DFT results

With SG4, we obtain for the (100) surface of LaCuNiGe2 in I-4m2 (8.3 Å film) a work function φ of 3.75 eV.
With HISS, we obtain for a thin film exposing the (0001) face of Rh2Pd3 (t_film ≈ 11 Å, surface ∥ parent {111}_cubic, outermost Rh → Cu) (remark: doubtful) a work function φ of 4.48 eV.